Simulation summary

Within PET-OMAD-S (machine-learned potential), CaTlN [P4/nmm] (remark: without LO-TO splitting) is found to have a highest zone-center phonon frequency of 587 cm⁻¹.
Within DFT (r2SCAN), AgHfNbO₅ [C2/c] (remark: without LO-TO splitting) is found to have a highest zone-center phonon frequency of 912 cm⁻¹.
MnCu₂SnTe₃Se [Cm] was studied in DFT-PBEsol, where its computed band gap equals 0.0 eV.
AlGaTe2 [P4/mmm] was studied in MS2, where its computed band gap equals 0.0 eV.
Within vdW-DF-cx, Mg₂CdZn₂Se₅ [R3m] is found to have a computed smallest direct gap of 1.189 eV.
Within DFT (r2SCAN), HfZrCu [P4/mmm] is found to have a resistivity at 300 K of 35 μΩ cm.
InGa5As3Sb3 [P3m1] was studied in N12 (remark: without LO-TO splitting), where its highest zone-center phonon frequency equals 257 cm⁻¹.
Within DFT-PBEsol, RbKAuAs [P2₁/m] (constrained to the RbKAgAs lattice) (remark: doubtful) is found to have a static dielectric constant of 13.